{"formula": "ZnHgSe2", "sg": "I-42d, tetragonal", "xc": "HSE06", "computed least direct gap [eV]": 1.00}
{"formula": "MnWB2", "sg": "Amm2, orthorhombic", "xc": "r2SCAN", "net magnetic moment [μB per atom]": 0.00}
{"formula": "SrNa4P2", "sg": "R-3m, rhombohedral", "xc": "r2SCAN+rVV10", "volume [Å³ per atom]": 23.5}
{"formula": "Zn5Y", "sg": "P6/mmm, hexagonal", "xc": "r2SCAN+rVV10", "formation energy [eV per atom]": -0.35}
{"formula": "InAgMgLi", "sg": "F-43m, cubic", "xc": "r2SCAN", "volume [Å³ per atom]": 18.3}
{"formula": "InNi2Sb", "sg": "P-6m2, hexagonal", "xc": "r2SCAN", "density [g/cm³]": 8.61, "cohesive energy [eV/atom]": 3.77, "states at Fermi level [per eV per atom]": 0.50}
{"formula": "Sn4Ni4LiGe", "sg": "P3m1, trigonal", "xc": "r2SCAN", "volume [Å³ per atom]": 17.1}
{"formula": "Ni4SrKAs4", "sg": "Cmmm, orthorhombic", "xc": "r2SCAN+rVV10", "net magnetic moment [μB per atom]": 0.00}
{"formula": "Li2TiTeO6", "sg": "R3", "xc": "r2SCAN", "volume [Å³ per atom]": 9.8}
{"formula": "InAgLi2", "sg": "F-43m, cubic", "xc": "linear response in r2SCAN", "electron-phonon coupling λ": 0.41}
{"formula": "ZnCuSeBr", "sg": "Pmmn, orthorhombic", "xc": "r2SCAN+D4", "net magnetic moment [μB per atom]": 0.00}
{"formula": "NaLi2PS4", "sg": "I-42m", "case": "temperature: 300", "xc": "Boltzmann equation in PET-MAD, on a structure that the potential relaxed and DFT didn't", "mean lattice thermal conductivity at 300 K by the Boltzmann equation in a learned potential [W/(m K)]": 1.42, "lattice thermal conductivity in its best direction at 300 K by the Boltzmann equation in a learned potential [W/(m K)]": 1.65, "lattice thermal conductivity in its worst direction at 300 K by the Boltzmann equation in a learned potential [W/(m K)]": 0.97, "ratio of the best direction's lattice thermal conductivity to the worst's at 300 K by the Boltzmann equation in a learned potential": 1.69, "mean lattice thermal conductivity with one isotope of each element at 300 K by the Boltzmann equation in a learned potential [W/(m K)]": 1.44, "mean width of the phonons, as a share of their frequency, at 300 K by the Boltzmann equation in a learned potential [%]": 6.1}